DFT results

monoclinic-phase (001) HfO$_{2}$ on top of a-SiO$_{2}$, O vacancy (charge -2; 3.4 Å into the monoclinic HfO2 from the interface; nearest its centre are Hf at 1.8 Å, Hf at 2.0 Å and Hf at 2.1 Å) in a stack by PBEsol on HSE06 geometries (remark: atoms' shifts narrowly missed their lab check; one small model of the interface) -> initial-state Hf 4f binding-energy shift caused by the defect (one atom 1.8 Å from the defect's centre) -0.59 eV, initial-state Hf 4f binding-energy shift caused by the defect (one atom 2.0 Å from the defect's centre) -0.40 eV, initial-state Hf 4f binding-energy shift caused by the defect (one atom 2.1 Å from the defect's centre) -0.85 eV, initial-state O 1s binding-energy shift caused by the defect (one atom 2.5 Å from the defect's centre) -0.22 eV, initial-state O 1s binding-energy shift caused by the defect (one atom 2.6 Å from the defect's centre, the lower in value of 2 sorts there) -0.35 eV, initial-state O 1s binding-energy shift caused by the defect (one atom 2.6 Å from the defect's centre, the higher in value of 2 sorts there) -0.20 eV
Hf0.5Zr0.5O2/SiO2 on Si(001), O vacancy (charge 0; 0.1 Å into the amorphous SiO2 from the SiO2/Hf0.5Zr0.5O2 interface nearest the channel's lower face; nearest its centre are Hf at 1.9 Å, Zr at 2.0 Å and O at 2.3 Å) in a stack by PBEsol on HSE06 geometries (remark: atoms' shifts narrowly missed their lab check; one small model of the interface) -> initial-state Hf 4f binding-energy shift caused by the defect (one atom 1.9 Å from the defect's centre) -0.48 eV, initial-state Zr 3d binding-energy shift caused by the defect (one atom 2.0 Å from the defect's centre) -0.37 eV, initial-state O 1s binding-energy shift caused by the defect (one atom 2.3 Å from the defect's centre) 0.19 eV, initial-state Hf 4f binding-energy shift caused by the defect (one atom 2.3 Å from the defect's centre) 0.06 eV, initial-state O 1s binding-energy shift caused by the defect (mean over 3 atoms 2.7 Å from the defect's centre) 0.04 eV, initial-state O 1s binding-energy shift caused by the defect (one atom 2.8 Å from the defect's centre, the lower in value of 2 sorts there) 0.00 eV